Calculated properties

rev-vdW-DF2 run on Ti(N(CH3)2)2Cl adsorbed on Si-terminated C49-TiSi2(021) (axes a < c < b) finished: minimum adsorbate–surface Ti–Si distance = 2.67 angstrom, minimum Ti(ads)-Ti(surf) bond distance = 2.97 angstrom, minimum adsorbate–surface N–Si distance = 1.84 angstrom, largest Ti-N bond length inside the adsorbate = 2.30 angstrom, largest C-N bond length inside the adsorbate = 1.48 angstrom, adsorbate Ti–Cl bond length = 2.29 angstrom
rev-vdW-DF2 run on Ti(cyclo[CCHCHCHCH])Cp adsorbed on Si-terminated TiSi(210) (axes b < c < a) finished: minimum adsorbate–surface Ti–Si distance = 2.46 angstrom, minimum Ti(ads)-Ti(surf) bond distance = 3.15 angstrom, minimum adsorbate–surface C–Si distance = 1.98 angstrom, minimum adsorbate–surface C–Ti distance = 2.31 angstrom, largest Ti-C bond length inside the adsorbate = 2.35 angstrom, d_max(C-C) within the adsorbate = 1.46 angstrom